Compound; Space group; Case; Method; Remark; ΔE_f [eV]
GaAlPSb; R3m; neutral Sb-on-Al antisite, 28-atom cell, from the pure elements; MS2; doubtful: it includes the strain energy of another functional's geometry; 2.5
trigonal Ga₂AlP₂As; P3m1; neutral Al interstitial, 24 atoms per supercell, pure elements as reference; DFT-r2SCAN; doubtful; 4.4